Calculated properties

ωB97M-V//ωB97X-D3(BJ) run on gaseous SiF3(NHtBu), name: (tert-butylamino)trifluorosilane (remark: the ion is at best metastable) finished: Si 3p character of the excess-electron orbital in the relaxed anion = 36 %, Si 3s character of the excess-electron orbital in the relaxed anion = 28 %, F 2p character of the excess-electron orbital in the relaxed anion = 18 %, residual weight of the relaxed anion's extra-electron orbital after projecting out the occupied free-atom shells = 9 %, RMS radius of the excess-electron orbital in the relaxed anion = 1.8 Å
r2SCAN+rVV10 run on a-SiO2 with a surface OH coverage of 4.1 per nm², MoCl5 adsorbed on a full inhibitor layer of pinacolborane (bound by HBpin + H* → BC6H12O2* + H2; 2.8 per nm²), less one molecule per cell,, cell footprint 1.45 nm² (remark: one patch of a glass that a learned potential made; the slab has a lower form) finished: d(Cl_ads–O_surf), shortest = 2.99 Å, vertical distance of the precursor's Mo above the undisturbed layer's highest heavy atom = -1.8 Å, net Bader charge of the adsorbed molecule = -0.01 e
r2SCAN on r2SCAN+rVV10 geometries run on amorphous Al2O3 with 7.2 OH per nm², C atom (in CH3; bonded to 3 H, and to O of the surface) of reacted CH2 (turned into CH3 (with H from the slab, on O)), coverage 0.90 per nm² (remark: one small patch, and a learned potential made the glass; the surface is metastable, as it has a lower form; other products may be lower) finished: ground-state Bader charge of C = 0.47 e, q_Bader(C) with the core hole (hole charge included) = -0.58 e, gain in QTAIM electron population of the adsorbate due to the core hole (exaggerates the charge transfer) = 0.60
DD-r2SCAN run on hafnium zirconate [Pc, no. 7], oxygen–hafnium divacancy, ordered alloy, lowest-energy configuration for each charge state (remark: not checked against measurements) finished: (-2/-3) charge transition level above the VBM = 5.33 eV, pressure coefficient of the (-2/-3) charge transition level with respect to the valence band edge = 8 meV/GPa, pressure dependence of the (-2/-3) level depth below EC, d(EC − ET)/dP = 6 meV/GPa
HSE06 run on indium gallium zinc oxide [P2/m, no. 10], osmium-on-gallium substitution, ordered-cation model, ground-state structure for each q (remark: the spin is unsure; not checked against measurements) finished: relaxation volume at charge +1, Fermi level at the top of the valence band = 6.6 Å^3, relaxation volume of the defect with charge +1, electron chemical potential at the CBM = 10.3 Å^3, slope of defect formation energy vs. (001) biaxial tensile strain, charge state +1, Fermi level at VBM = 19 meV/%, dE_f/dε (uniaxial stress ∥ [100], tensile ε > 0, q = +1, EF = E_VBM) = -2 meV/%
transition-state theory on rev-vdW-DF2//r2SCAN+rVV10 run on beta-Si3N4 (0001) with 6.0 OH and 6.0 NH groups per nm², reaction O-H* + HfCpCl3 → O-Hf(C5H5)Cl2* + HCl (HfCpCl3 = trichloro(cyclopentadienyl)hafnium), 1.50 nm² periodic slab, gas held at 10 Pa (remark: this method missed its lab check on sticking probabilities; includes a surface proton's move; the slab has a lower form) finished: Arrhenius activation energy for reaction from the adsorbed state (250 °C) = 0.94 eV, common logarithm of the forward reaction rate coefficient (per second, from the adsorbed state) at 250 °C = 4.0
PBEsol + Landauer transport run on interstitial-site S at the 70° asymmetric boundary joining (10 -6 -4 1) and (8 -6 -2 -9) grain surfaces in Ru (hcp), ML-potential energy ranking 3 of 76 (1 = lowest energy), solute loading 0.99 atoms per nm² (remark: the same calculation in r2SCAN missed its lab check on pure metals' clean boundaries) finished: solute contribution to the specific grain boundary resistance = 0.019 fΩ m², specific resistance = 0.782 fΩ m², mean reflection coefficient for electrons arriving from the (10 -6 -4 1) grain = 52.2 %, mean reflection coefficient for electrons arriving from the (8 -6 -2 -9) grain = 58.0 %, Landauer conductance per unit cross-sectional area = 0.7051 ×10¹⁵ S/m²
CCSD(T)//ωB97X-D3(BJ) run on gas-phase dissociative electron attachment e⁻ + GeH3Me → GeH2Me + H⁻ (remark: not checked against measurements) finished: thermochemical threshold at 0 K = 2.91 eV
a collision-limit estimate on r2SCAN-D4//PBE0-D3(BJ) run on gas-phase reaction InBr3(OH2) → InBr3 + H2O (remark: not checked against measurements) finished: log10(k∞,max/s⁻¹) at 200 °C = 8.3, log10(k∞,max/s⁻¹) at 300 °C = 9.7, log10(k∞,max/s⁻¹) at 400 °C = 10.7
optB86b-vdW run on stack of α-In2Se3 (fourfold side up), α-In2Se3 (fourfold side down) and α-In2Se3 (fourfold side down) (bottom to top) in AcBbA BaAcB AbBcA stacking, registry given bottom first, anions in caps (remark: not checked against measurements; rough, as the gap is nearly or fully closed) finished: VB edge position relative to E_vac on the upper side = -6.442 eV, E_CBM − E_vac (top side) = -6.519 eV
PBEsol (partly with r2SCAN force constants) + T-matrix and Boltzmann transport run on diamond cubic Si [Fd-3m], interstitial Ar, neutral (remark: the same calculation in r2SCAN missed its lab check) finished: κ_lat(300 K) at a defect concentration of 1×10¹⁷ cm⁻³ = 131 W m⁻¹ K⁻¹, lattice thermal conductivity at 300 K for a defect concentration of 1 × 10¹⁸ cm⁻³ = 129 W m⁻¹ K⁻¹, phonon thermal conductivity at 300 K and a defect density of 1 × 10¹⁹ cm⁻³ = 117 W m⁻¹ K⁻¹, phononic thermal conductivity at 300 K with 1 × 10²⁰ defects per cubic centimeter = 74.4 W m⁻¹ K⁻¹, κ_lat(300 K) at a defect concentration of 1×10²¹ cm⁻³ = 31.9 W m⁻¹ K⁻¹
transition-state theory with Eckart tunneling on PW6B95-D3(BJ)//ωB97X-D3(BJ) run on gas-phase reaction Ru(C2H5)Cp(CO)2 + cyclo[OSiH2OSiH2OSiH2] → Ru(OSiH2OSiH2OSiH2CH2CH3)Cp(CO)2, second reactant: a molecular model of a siloxane ring of three Si; surface modeled: silica (remark: not checked against measurements; part of the path wasn't followed, so the barrier may be higher) finished: log10 of the high-pressure-limit rate constant (cm³ molecule⁻¹ s⁻¹) at 100 °C = -48.6, log10 of the high-pressure-limit rate constant (cm³ molecule⁻¹ s⁻¹) at 200 °C = -41.7, log10 of the high-pressure-limit rate constant (cm³ molecule⁻¹ s⁻¹) at 300 °C = -37.1, log10 of the high-pressure-limit rate constant (cm³ molecule⁻¹ s⁻¹) at 400 °C = -33.9